Calculated properties

| Crystal | Space group | System | Functional | Result |
|---|---|---|---|---|
| monoclinic HfPtPd2Ge2 | P2/m, No. 10 | +2.4% shear strain between [100] and [010] | PET-OMAD-S (machine-learned potential) | energy difference ΔE with respect to the unstrained lattice 1.284 meV/atom; shearing stress 1.071 GPa |
| Sn3GeSi2 | P3m1 | +1% biaxial strain in the (10-10) plane | GFN1-xTB (tight binding) | energy difference ΔE with respect to the unstrained lattice 1.683 meV/atom; mean in-plane stress σ_∥ (positive = tensile) 0.972 GPa |